First-principles data

MnNi4Ga intermetallic (space group C2/m) by DFT-r2SCAN → Bader volume averaged over Mn sites 10.2 Å^3, Bader volume averaged over Ni sites 11.6 Å^3, Bader volume averaged over Ga sites 11.6 Å^3
C11H24N2O4 (space group P1) by r²SCAN+rVV10 → Bader volume averaged over C sites 7.6 Å^3, Bader volume averaged over H sites 5.7 Å^3, Bader volume averaged over O sites 15.8 Å^3, Bader volume averaged over N sites 11.9 Å^3
PbIn2Br8 (space group C2/c) by r²SCAN+rVV10 → Bader volume averaged over Pb sites 26.3 Å^3, Bader volume averaged over In sites 18.3 Å^3, Bader volume averaged over Br sites 38.8 Å^3
Rb3Y3PuS8 (rubidium yttrium plutonium sulfide) (space group R-3m) by r²SCAN+rVV10 → Bader volume averaged over Rb sites 27.9 Å^3, Bader volume averaged over Y sites 14.6 Å^3, Bader volume averaged over Pu sites 18.8 Å^3, Bader volume averaged over S sites 33.6 Å^3
Ba2ZnGe2 (barium zinc germanide) (space group C2/m) by DFT-r2SCAN → Bader volume averaged over Ba sites 28.8 Å^3, Bader volume averaged over Zn sites 20.8 Å^3, Bader volume averaged over Ge sites 31.8 Å^3
Ti3SeBr7 (space group P3) by r²SCAN+U+rVV10 → Bader volume averaged over Ti sites 10.4 Å^3, Bader volume averaged over Se sites 32.3 Å^3, Bader volume averaged over Br sites 33.4 Å^3
Zr2Ru5AlSi2 (zirconium ruthenium aluminum silicide) (space group P4/mbm) by DFT-r2SCAN → Bader volume averaged over Zr sites 13.1 Å^3, Bader volume averaged over Ru sites 19.5 Å^3, Bader volume averaged over Al sites 6.9 Å^3, Bader volume averaged over Si sites 9.5 Å^3
InSnBi2 intermetallic (space group P4/mmm) by r²SCAN+rVV10 → Bader volume averaged over In sites 25.0 Å^3, Bader volume averaged over Sn sites 27.2 Å^3, Bader volume averaged over Bi sites 31.1 Å^3
CaMgAuIn (space group C2/m) by DFT-r2SCAN → Bader volume averaged over Ca sites 15.4 Å^3, Bader volume averaged over Mg sites 13.5 Å^3, Bader volume averaged over Au sites 38.6 Å^3, Bader volume averaged over In sites 27.6 Å^3
Ba2Cu4SnGe3 (space group P-4m2) by DFT-r2SCAN → Bader volume averaged over Ba sites 24.7 Å^3, Bader volume averaged over Cu sites 16.6 Å^3, Bader volume averaged over Sn sites 24.2 Å^3, Bader volume averaged over Ge sites 22.5 Å^3
Tl3AsBr6 (space group P21/c) by r²SCAN+rVV10 → Bader volume averaged over Tl sites 31.1 Å^3, Bader volume averaged over As sites 15.9 Å^3, Bader volume averaged over Br sites 36.1 Å^3
ScCo4Al intermetallic (space group F-43m) by DFT-r2SCAN → Bader volume averaged over Sc sites 10.0 Å^3, Bader volume averaged over Co sites 14.1 Å^3, Bader volume averaged over Al sites 11.0 Å^3